{"formula": "amorphous InGaZnO4", "case": "O atom (bonded to 2 Ga and 1 Zn; 2.96 Å from the defect) at interstitial H (charge -1; as a hydroxyl; nearest metals Zn at 2.4 Å, Zn at 2.5 Å, Zn at 2.6 Å, In at 2.6 Å and Ga at 2.8 Å)", "xc": "r²SCAN", "remark": "such values missed their lab check; a learned potential made the glass; it may ionize in a larger cell; metals trap two of the electrons, and in HSE06 such forms are almost never as stable as charge +1", "C_Q(¹⁷O) [MHz]": 5.00, "η_Q": 0.67}
{"formula": "AuMg2", "sg": "Pnma", "case": "r2SCAN cell and atomic positions, with c > a > b", "xc": "r²SCAN", "mean Fermi velocity v_F [×10⁵ m/s]": 10.9}
{"formula": "TiN(001)/a-Ta2O5/TiN(001) MIM structure with 5.2 added oxygen atoms per nm²", "case": "N atom (bonded to 5 Ti at 2.06 to 2.17 Å and 1 Ta at 2.81 Å; in the electrode's outer plane) in a stack", "xc": "r²SCAN", "remark": "one small model of the interface", "topological (Bader) charge of N in the ground state [e]": -1.70}
{"formula": "planar-constrained hexagonal h-AlN with 50% of the cations replaced by In", "case": "relaxed lattice parameters and positions (zero stress), one Al24In24N48 SQS, no configurational averaging", "xc": "r²SCAN", "remark": "not checked against measurements", "lattice parameter a [Å]": 3.505, "unit-cell parameter c [Å]": 4.634}
{"formula": "one Cl atom replacing one Si atom 6.1 Å under the Si-terminated (111) face of CoSi2", "xc": "r2SCAN+rVV10 on rescaled rev-vdW-DF2 geometries", "remark": "the same calculation in rev-vdW-DF2 missed its lab check on pure metals; the thin clean slab is slightly more stable with its upper planes slid", "energy to replace one silicon atom with chlorine, referred to gaseous HCl less half a molecule of H2 and to solid silicon [eV]": 3.58}
{"formula": "amorphous In-Ga-Zn oxide (In:Ga:Zn = 3:1:1)", "case": "O atom (bonded to 4 In at 2.14 to 2.27 Å), defect-free, quenched sample 2", "xc": "LAK on r2SCAN geometries", "remark": "such values missed their lab check; a learned potential made the glass", "C_Q(¹⁷O) [MHz]": 2.82}
{"formula": "YNi2P2", "sg": "I4/mmm", "case": "r2SCAN structure", "xc": "r2SCAN + spin-orbit coupling", "areal ballistic conductance for transport normal to the (001) plane [×10¹⁵ S/m²]": 0.513, "areal ballistic conductance for transport normal to the (100) plane [×10¹⁵ S/m²]": 0.445, "areal ballistic conductance for transport normal to the (110) plane [×10¹⁵ S/m²]": 0.438, "areal ballistic conductance for transport normal to the (101) plane [×10¹⁵ S/m²]": 0.469, "areal ballistic conductance for transport normal to the (111) plane [×10¹⁵ S/m²]": 0.452}
{"formula": "the gas-phase reaction SiH2(NHtBu)2 + HF → SiHF(NHtBu)2 + H2", "xc": "ωB97M(2)//PBE0-D3(BJ)", "ΔH_rxn at 298 K [kJ/mol]": -148.2}
{"formula": "V_O with added N near the a-Al2O3/a-InGaZnO4 interface", "case": "1.6 Å into the a-InGaZnO4 from interface 2", "xc": "r²SCAN", "remark": "one site in one model; shallow levels aren't counted; includes a wider rearrangement of the stack", "equilibrium charge state for E_F = E_VBM of a-InGaZnO4 [e]": 4, "q at E_F = E_CBM of amorphous InGaZnO4 [e]": -1}
{"formula": "AlN2Ti", "sg": "I41/amd", "case": "Au at the N position, atomically ordered alloy", "xc": "optB86b-vdW on r2SCAN geometries", "remark": "not checked against measurements", "defect formation energy of dissolved Au, chemical potentials set by bulk Au and N2 [eV]": 9.62}
{"formula": "free pair of neutral chromium and platinum atoms", "case": "most stable electronic state found, E = 0 for the dissociated atoms", "xc": "scalar-relativistic MP2", "remark": "not checked against measurements; lacks spin-orbit coupling, which matters here; less sure, as one determinant describes the pair poorly", "E_int at R = 1.8 Å [eV]": -0.406, "E_int at R = 2 Å [eV]": -2.009}
{"formula": "perovskite SrHfO3 with 2 Ga for Hf and 1 O vacancy in 8 formula units", "case": "lowest arrangement found, stress-free, space group Amm2, pseudocubic axes a ≤ b ≤ c, single domain at 0 K and fixed strain", "xc": "LDA", "remark": "the same calculation in r2SCAN+rVV10 missed its lab check; its symmetry isn't settled", "⟨ε_s⟩": 29.8, "static ε_r (E ∥ a)": 30.4, "static permittivity ε_b": 30.4, "zero-frequency relative permittivity for E ∥ c": 28.5}
{"formula": "bare TiN(100)", "case": "reaction C5H4N* + H2 → pyridine + H* at a full inhibitor layer of pyridine (bound by pyridine → C5H4N* + ½ H2; 4.5 per nm²), 1.78 nm² cell, gas at 10 Pa", "xc": "transition-state theory on r2SCAN+rVV10", "remark": "this method missed its lab check on layers' densities and losses", "lg(r_net / s⁻¹) per site, competing pathways excluded, T = 150 °C": -3.2, "lg(r_net / s⁻¹) per site, competing pathways excluded, T = 250 °C": -2.1, "lg(r_net / s⁻¹) per site, competing pathways excluded, T = 350 °C": -1.3, "lg(r_net / s⁻¹) per site, competing pathways excluded, T = 450 °C": -0.8}
{"formula": "Ti5Si3", "sg": "P63/mcm", "case": "Zn migration by the vacancy mechanism, on Ti's site, paired with a vacancy of Ti", "xc": "RPBE on r2SCAN geometries", "remark": "the same calculation in r2SCAN missed its lab check", "extrinsic diffusion activation energy (fixed vacancy concentration) [eV]": 2.09}
{"formula": "free pair of neutral helium and hafnium atoms", "case": "most stable electronic state found, E = 0 for the dissociated atoms", "xc": "scalar-relativistic LDA", "remark": "not checked against measurements", "E_int at R = 0.35 Å [eV]": 655.8, "E_int at R = 0.4 Å [eV]": 462.9, "E_int at R = 0.45 Å [eV]": 333.5, "E_int at R = 0.5 Å [eV]": 244.2}
{"formula": "gas-phase reaction SeH(NCO) → Se + HNCO", "xc": "CCSD(T)//PBE0-D3(BJ)", "remark": "not checked against measurements", "ΔH_rxn at 298 K [kJ/mol]": 89.4}
{"formula": "a Si dangling bond (backed by two Si and one O) near the interface of HfO2/nitrided SiO2 on Si(001)", "case": "0.4 Å into the Si from interface 4, the lower (001) face of Si against SiO2, total charge 0, reaction: Si• + H2 → Si-H + H", "xc": "LC-ωPBE", "remark": "one path at one site in one model; the released atom ends up bonded, not free; the same calculation in HSE06 missed its lab check", "initial-state energy relative to the isolated neutral dangling bond and gas-phase H2 [eV]": 0.03, "ΔE_rxn (separated reactants → separated products) [eV]": 0.77}
{"formula": "F-43m 3C-SiC with 1.56% Sb occupancy of the C site (7.6×10²⁰ cm⁻³)", "case": "neutral dopants arranged periodically, fixed undoped r2SCAN cell, without spin-orbit interaction", "xc": "LAK on r2SCAN geometries", "remark": "not checked against measurements; the valence band edge is ill-defined", "energy of the lowest VBM-derived level in the doped crystal relative to the undoped VBM [eV]": -0.184, "spectral weight in the lowest-energy level arising from valence band edge splitting [%]": 59, "change in energy with doping of the next-to-lowest level arising from valence band edge splitting [eV]": 0.371, "spectral weight of the second-lowest sublevel of the split valence band edge [%]": 37}
{"formula": "a free-standing (112) film of 8 cation layers cut from tetragonal (P42/nmc) Hf0.5Zr0.5O2", "case": "indexed on a 3.6 × 3.6 × 5.2 Å cell, Hf and Zr in alternate planes, with 3 × (O added as a peroxide) on each face per 37 Å² cell", "xc": "r2SCAN+rVV10", "remark": "not checked against measurements; it may have no barrier to the lower form; only metastable; the k-mesh can miss a band edge", "IE (higher-E_vac face) [eV]": 7.30, "ionization energy of the surface with the lower vacuum level [eV]": 7.05, "E_EA on the high-vacuum-level side of the film [eV]": 4.40, "electron affinity (E_vac − E_C), lower-E_vac surface [eV]": 4.15, "calculated E_g (counting any surface states) [eV]": 2.90}
{"formula": "rutile TiO2 with 1 Bi_Ti and 1 H_i per 8-f.u. cell", "case": "most stable configuration found, cell and ions fully relaxed, P1 symmetry, ideal rutile axes (a ≤ b)", "xc": "PBEsol", "remark": "the same calculation in r2SCAN+rVV10 missed its lab check; the cell is polar, so this may be a frozen ferroelectric's response; undoped rutile TiO2 comes out much too soft", "wavenumber of the soft transverse optical phonon polarised along a [cm^-1]": 197, "soft-mode wavenumber along b [cm^-1]": 197, "wavenumber of the soft transverse optical phonon polarised along c [cm^-1]": 107, "ratio of the soft-mode dielectric strength to the ionic permittivity along a": 0.21, "ratio of the soft-mode dielectric strength to the ionic permittivity along b": 0.16, "soft-mode fraction of the ionic dielectric constant along c": 0.23}
{"formula": "distorted cubic TaN(100) without adsorbates", "case": "C atom (bonded to O and 2 C) of intact adsorbed acetylacetone (enol), surface concentration Γ = 0.65 nm⁻²", "xc": "r2SCAN ΔSCF on r2SCAN+rVV10 geometries", "remark": "not checked against measurements; the thin slab distorts; the surface is metastable, as it has a lower form; the slab is probably too thin, so it may be 0.4 eV off; at best metastable, as a reacted form is lower", "core-level C 1s binding-energy shift (relative to C bonded to O and 2 C in gaseous Hacac, 1.25, 1.43 and 1.50 Å from its heavy neighbours, after adding the adsorbate-free surface's work function) [eV]": -3.27, "initial-state part of the C 1s shift (relative to C bonded to O and 2 C in gaseous Hacac, 1.25, 1.43 and 1.50 Å from its heavy neighbours, after adding the adsorbate-free surface's work function) [eV]": -0.18, "final-state (screening) part of the C 1s shift (relative to C bonded to O and 2 C in gaseous Hacac, 1.25, 1.43 and 1.50 Å from its heavy neighbours, after adding the adsorbate-free surface's work function) [eV]": -3.09}
{"formula": "h-BN", "case": "C at the B position, at the measured lattice, charge +1, atom: B with 3 N at 1.42 to 1.49 Å, 2.5 Å from the defect", "xc": "r²SCAN", "QTAIM atomic charge of B in the ground state [e]": 2.22, "change in B Bader charge relative to the perfect crystal [e]": 0.00}
{"formula": "anatase-type TiO2 containing 2 oxygen vacancies and 2 Ti-site Zn for every 8 formula units", "case": "lowest-energy configuration in the search, zero-stress geometry, symmetry P21, a ≤ b along the parent anatase axes, single-domain crystal at constant strain, 0 K", "xc": "PBEsol", "remark": "the same calculation in r2SCAN+rVV10 missed its lab check; the anatase cell is probably only metastable; the anatase cell is partly reconstructed", "⟨ε_s⟩": 20.6, "static ε_r (E ∥ a)": 15.7, "static permittivity ε_b": 25.5, "zero-frequency relative permittivity for E ∥ c": 20.7}
{"formula": "SeZn", "case": "F at the Se position", "xc": "r2SCAN with HSE06 band edges", "remark": "this method missed its lab check", "most positive thermodynamically stable charge state [e]": 1, "lower limit of the stable charge states [e]": -1}
{"formula": "layered hexagonal GaN (layers constrained to be planar) doped with 12.5% Zn on the cation sublattice and charge-compensated by 4.17% vacancies on the N sublattice", "case": "relaxed lattice parameters and positions (zero stress), one Ga42Zn6N46 SQS, no configurational averaging", "xc": "LDA", "remark": "not checked against measurements", "total energy relative to the wurtzite structure [meV per formula unit]": 410.5}
{"formula": "the gas-phase ion-pair formation e⁻ + CrH → Cr⁺ + H⁻ + e⁻", "xc": "PBE0-D3(BJ)//ωB97X-D3(BJ)", "remark": "not checked against measurements", "thermochemical onset at 0 K [eV]": 8.55}
{"formula": "gas-phase dissociative electron attachment e⁻ + ZnCl(OiPr) → ZnCl⁻ + OiPr", "xc": "B2GP-PLYP-D3(BJ)//ωB97X-D3(BJ)", "remark": "not checked against measurements", "thermochemical onset at 0 K [eV]": 1.55}
{"formula": "CH2CHCC_ads → CHCHCC_ads + H_ads on aluminum-terminated Al3Ta(110)", "xc": "optB88-vdW//rev-vdW-DF2", "remark": "not checked against measurements", "ΔE_r (each adsorbed species calculated separately) [eV]": 0.46}
{"formula": "amorphous HfO2 with 6.7 OH per nm²", "case": "HfI4 adsorbed on a full inhibitor layer of bis(dimethylamino)dimethylsilane (bound by SiMe2(NMe2)2 + H* → SiC4H12N* + C2H7N; 1.7 per nm²), less one molecule per cell,, 1.19 nm² cell", "xc": "transition-state theory on ωB97M-V//r2SCAN+rVV10", "remark": "not checked against measurements; one patch of a glass that a learned potential made; with estimated vibrations", "activation energy of non-dissociative desorption at 250 °C (Arrhenius) [eV]": 1.51, "150 °C rate constant for desorption as the intact molecule, as log10(k/s⁻¹)": 1.3, "250 °C rate constant for desorption as the intact molecule, as log10(k/s⁻¹)": 4.7, "350 °C rate constant for desorption as the intact molecule, as log10(k/s⁻¹)": 7.0}
{"formula": "methylated amorphous SiO2 (a model of SiOCH), with 2.8 Si-CH3 and 1.4 OH per nm²", "case": "reaction O-H* + Si2Cl6 → O-Si(SiCl3)Cl2* + HCl, 1.45 nm² cell", "xc": "r2SCAN+rVV10", "remark": "not checked against measurements; one patch of a glass that a learned potential made; the slab may have a lower form", "final-state energy with products adsorbed, relative to reactants at infinite separation [eV]": -0.75, "ΔE_rxn (separated reactants → separated products) [eV]": -0.60, "desorption energy E_des of the gas-phase product [eV]": 0.15}
{"formula": "C/W(100) (single adatom)", "xc": "transition-state theory on r2SCAN+rVV10", "remark": "this method missed its lab check on barriers; the slab's magnetism may be an artefact", "rate constant k_hop(25 °C) per path, easiest direction [s⁻¹]": 4.3e-19, "rate constant k_hop(100 °C) per path, easiest direction [s⁻¹]": 8.8e-13, "rate constant k_hop(250 °C) per path, easiest direction [s⁻¹]": 1.4e-05, "rate constant k_hop(400 °C) per path, easiest direction [s⁻¹]": 0.14}
{"formula": "amorphous Si3N4 with 4.3 NH2 and 4.3 NH per nm²", "case": "reaction N-H* + HfCl4 → N-HfCl3* + HCl at a full inhibitor layer of hexafluoroacetylacetone (enol) (bound by Hhfac + NH2* → C5HO2F6* + NH3; 1.7 per nm²), less one molecule per cell,, 1.16 nm² cell, gas at 10 Pa", "xc": "transition-state theory on HSE06-D3(BJ)//r2SCAN+rVV10", "remark": "not checked against measurements; an unconfirmed saddle; its edge-sharing tetrahedra may be unusually reactive; one patch of a glass that a learned potential made; the slab has a lower form; with estimated vibrations", "Arrhenius activation energy of the reaction from the adsorbed state at 250 °C [eV]": 1.30, "log10 of the rate constant from the adsorbed state in s⁻¹ at 250 °C": 0.6, "log10 of the reactive uptake coefficient at 250 °C": 0.0}